Simulation summary

- aluminum impurity at a Σ13 (320)/[001] symmetric tilt grain boundary in face-centered cubic copper, replacing Cu, 4.34 solute atoms per nm²: r2SCAN + Landauer transport (remark: this method missed its lab check on pure metals' clean boundaries; may not be converged) segregation-induced change in GB specific resistance 0.053 fΩ m², AR 0.170 fΩ m², electron reflection coefficient R (mean) 16.5 %, Landauer–Büttiker conductance per unit area 0.9721 ×10¹⁵ S/m²